DFT-r2SCAN run on WRu2Ir (space group Cmcm) finished: root-mean-square Fermi velocity = 4.31 10⁵ m/s, plasma frequency along a = 4.75 eV, plasma frequency along b = 4.75 eV, plasma frequency along c = 4.84 eV
DFT-r2SCAN run on ThAl2 (space group I4_1/amd) finished: root-mean-square Fermi velocity = 4.98 10⁵ m/s, plasma frequency along a = 1.63 eV, plasma frequency along b = 1.63 eV, plasma frequency along c = 1.48 eV
DFT-r2SCAN run on L12 ScAl3 (space group Pm-3m) finished: root-mean-square Fermi velocity = 8.86 10⁵ m/s, plasma frequency along a = 5.94 eV, plasma frequency along b = 5.94 eV, plasma frequency along c = 5.94 eV
DFT-r2SCAN run on WRu6Si (space group P-6m2) finished: root-mean-square Fermi velocity = 2.64 10⁵ m/s, plasma frequency along a = 3.17 eV, plasma frequency along b = 3.17 eV, plasma frequency along c = 3.61 eV
DFT-r2SCAN run on VRu3Ir2 (space group P1) finished: root-mean-square Fermi velocity = 3.86 10⁵ m/s, plasma frequency along a = 4.49 eV, plasma frequency along b = 4.51 eV, plasma frequency along c = 3.30 eV
DFT-r2SCAN run on ScTi2W2NiCu3 (space group I4mm) finished: root-mean-square Fermi velocity = 3.47 10⁵ m/s
DFT-r2SCAN run on Ce2Ir3Al9 (space group Cmcm) finished: root-mean-square Fermi velocity = 2.08 10⁵ m/s, plasma frequency along a = 2.12 eV, plasma frequency along b = 1.99 eV, plasma frequency along c = 1.53 eV
DFT-r2SCAN run on Ta3Mo2Ni4 (space group I4/mmm) finished: root-mean-square Fermi velocity = 4.12 10⁵ m/s, plasma frequency along a = 4.36 eV, plasma frequency along b = 4.36 eV, plasma frequency along c = 2.30 eV
DFT-r2SCAN run on Ti3W2NiCu3 (space group Cmcm) finished: root-mean-square Fermi velocity = 3.60 10⁵ m/s
DFT-r2SCAN run on CoRuAl2 (space group Fm-3m) finished: root-mean-square Fermi velocity = 6.90 10⁵ m/s, plasma frequency along a = 5.21 eV, plasma frequency along b = 5.21 eV, plasma frequency along c = 5.21 eV
DFT-r2SCAN run on ReCo3Al4 (space group R-3m) finished: root-mean-square Fermi velocity = 4.58 10⁵ m/s, plasma frequency along a = 4.56 eV, plasma frequency along b = 4.56 eV, plasma frequency along c = 3.84 eV
DFT-r2SCAN run on TaNiAl (space group Imma) finished: root-mean-square Fermi velocity = 3.03 10⁵ m/s
DFT-r2SCAN run on gamma-Ni31Si12 finished: root-mean-square Fermi velocity = 1.62 10⁵ m/s, plasma frequency along a = 1.98 eV, plasma frequency along b = 1.98 eV, plasma frequency along c = 1.70 eV
DFT-r2SCAN run on Zr2OsAl3 (space group P6_3/mmc) finished: root-mean-square Fermi velocity = 3.11 10⁵ m/s, plasma frequency along a = 2.18 eV, plasma frequency along b = 2.18 eV, plasma frequency along c = 3.85 eV
DFT-r2SCAN run on Co3Si (space group P6_3/mmc) finished: root-mean-square Fermi velocity = 4.24 10⁵ m/s, plasma frequency along a = 4.04 eV, plasma frequency along b = 4.04 eV, plasma frequency along c = 5.92 eV
DFT-r2SCAN run on LaNi2Ir3 (space group Cm) finished: root-mean-square Fermi velocity = 2.39 10⁵ m/s, plasma frequency along a = 3.34 eV, plasma frequency along b = 2.69 eV, plasma frequency along c = 3.25 eV
DFT-r2SCAN run on MnFe3Co4 (space group Im-3m) finished: root-mean-square Fermi velocity = 8.82 10⁵ m/s, plasma frequency along a = 5.55 eV, plasma frequency along b = 5.55 eV, plasma frequency along c = 5.55 eV
DFT-r2SCAN run on epsilon-FeSi-type NiSi finished: root-mean-square Fermi velocity = 3.48 10⁵ m/s, plasma frequency along a = 2.87 eV, plasma frequency along b = 2.87 eV, plasma frequency along c = 2.87 eV
DFT-r2SCAN run on Ni13Si3 (space group Im-3m) finished: root-mean-square Fermi velocity = 2.25 10⁵ m/s, plasma frequency along a = 3.34 eV, plasma frequency along b = 3.34 eV, plasma frequency along c = 3.34 eV
DFT-r2SCAN run on Re3Ni2Ir (space group Pmma) finished: root-mean-square Fermi velocity = 3.10 10⁵ m/s, plasma frequency along a = 4.22 eV, plasma frequency along b = 3.70 eV, plasma frequency along c = 2.90 eV
DFT-r2SCAN run on LaRu2Si2 (space group I4/mmm) finished: root-mean-square Fermi velocity = 5.73 10⁵ m/s, plasma frequency along a = 3.37 eV, plasma frequency along b = 3.37 eV, plasma frequency along c = 5.50 eV
DFT-r2SCAN run on UAl3 (space group P6_3/mmc) finished: root-mean-square Fermi velocity = 2.56 10⁵ m/s, plasma frequency along a = 2.27 eV, plasma frequency along b = 2.27 eV, plasma frequency along c = 2.93 eV
DFT-r2SCAN run on B2 NiAl finished: root-mean-square Fermi velocity = 7.84 10⁵ m/s, plasma frequency along a = 7.35 eV, plasma frequency along b = 7.35 eV, plasma frequency along c = 7.35 eV
DFT-r2SCAN run on ScCo2Si2 (space group I4/mmm) finished: root-mean-square Fermi velocity = 4.60 10⁵ m/s, plasma frequency along a = 3.54 eV, plasma frequency along b = 3.54 eV, plasma frequency along c = 5.12 eV
DFT-r2SCAN run on LaAl2 (space group P6/mmm) finished: root-mean-square Fermi velocity = 5.15 10⁵ m/s, plasma frequency along a = 4.10 eV, plasma frequency along b = 4.10 eV, plasma frequency along c = 2.98 eV
DFT-r2SCAN run on FeAl (space group P4/mmm) finished: root-mean-square Fermi velocity = 4.66 10⁵ m/s, plasma frequency along a = 4.58 eV, plasma frequency along b = 4.58 eV, plasma frequency along c = 4.96 eV
DFT-r2SCAN run on RaAl4 (space group I4/mmm) finished: root-mean-square Fermi velocity = 7.17 10⁵ m/s, plasma frequency along a = 4.11 eV, plasma frequency along b = 4.11 eV, plasma frequency along c = 2.03 eV
DFT-r2SCAN run on MnP-type IrSi (space group Pnma) finished: root-mean-square Fermi velocity = 4.96 10⁵ m/s, plasma frequency along a = 1.84 eV, plasma frequency along b = 5.66 eV, plasma frequency along c = 2.95 eV
DFT-r2SCAN run on ScNiAl (space group Imma) finished: root-mean-square Fermi velocity = 4.44 10⁵ m/s
DFT-r2SCAN run on Heusler Cu2HfAl finished: root-mean-square Fermi velocity = 8.33 10⁵ m/s, plasma frequency along a = 5.90 eV, plasma frequency along b = 5.90 eV, plasma frequency along c = 5.90 eV
DFT-r2SCAN run on WRh (space group Pmma) finished: root-mean-square Fermi velocity = 6.05 10⁵ m/s, plasma frequency along a = 6.45 eV, plasma frequency along b = 7.41 eV, plasma frequency along c = 6.29 eV
DFT-r2SCAN run on BaAl4 (space group I4/mmm) finished: root-mean-square Fermi velocity = 7.46 10⁵ m/s, plasma frequency along a = 4.43 eV, plasma frequency along b = 4.43 eV, plasma frequency along c = 2.25 eV